r²SCAN gives WSb2O6 (space group Pc) a crystal density of 6.77 g/cc, a formation energy ΔEcp relative to the most competing phases of -22 meV per atom and an energy of cohesion of 5.18 eV/atom. In experiments on WSb2O6 (tungstibite, P21212), the density is 6.9 g/cm³ (single crystal).